Crystal, Space group, Case, Method, Result
InGa2AlO6, P-1, temperature: 300, r2SCAN meta-GGA, "largest eigenvalue of κ_lat (r2SCAN, phonon BTE, T = 300 K) 16.21 W/mK; r2SCAN-BTE orientationally averaged lattice thermal conductivity at 300 K in the isotopically pure limit 12.79 W/mK; 4ph scattering rate Γ_4ph normalised by the total rate for heat-carrying modes at 300 K (BTE with r2SCAN force constants) 3.0 %; thermal-conductivity-weighted median phonon mean free path at 300 K from r2SCAN BTE calculations 101.9 nm; κL along a at 300 K (BTE, r2SCAN) 16.14 W/mK; lattice thermal conductivity along the b axis at 300 K (BTE, r2SCAN) 11.07 W/mK"
ZnSnSbAs, Cc, -, r2SCAN+rVV10, "largest eigenvalue of κ_lat (r2SCAN, phonon BTE, T = 300 K) 12.72 W/mK; relative increase in κph at T = 300 K with all elements monoisotopic (r²SCAN including dispersion forces) 1.77 %"
Ba2ZnSb2, Ibam, -, r2SCAN meta-GGA, "largest eigenvalue of κ_lat (r2SCAN, phonon BTE, T = 300 K) 1.69 W/mK; increase in κL from natural abundance to isotopically pure at 300 K in r2SCAN 0.4 %"
M-type LuTaO4, -, -, r2SCAN meta-GGA, "largest eigenvalue of κ_lat (r2SCAN, phonon BTE, T = 300 K) 6.81 W/mK"